Computed values

crystal; case; theory; remark; result
SiH3Cl adsorbed on bare Mo(110); coverage 0.89 per nm², intact; rev-vdW-DF2; at best metastable, as a reacted form is lower in r2SCAN+rVV10; closest bonding distance of adsorbate Si to surface Mo 2.50 Å
SiN(CH3)2 adsorbed on Si-terminated hexagonal MoSi2(10-11); -; rev-vdW-DF2; -; "shortest interfacial Si–Mo bond, adsorbate Si to surface Mo 2.48 Å; minimum Si-Si bond length between adsorbate and surface 2.62 Å; d_C–N of the adsorbed species 1.46 Å; d_N–Si of the adsorbed species 1.71 Å"
adsorbed SiF on Si-terminated Mo₃Si(110); -; rev-vdW-DF2; -; "shortest interfacial Si–Mo bond, adsorbate Si to surface Mo 2.49 Å; minimum Si-Si bond length between adsorbate and surface 2.49 Å; d_F–Si of the adsorbed species 1.61 Å"
adsorbed SiH on Si-terminated Mo₅Si₃(110); -; rev-vdW-DF2; -; "shortest interfacial Si–Mo bond, adsorbate Si to surface Mo 2.44 Å; minimum Si-Si bond length between adsorbate and surface 2.52 Å; d_Si–H of the adsorbed species 1.50 Å"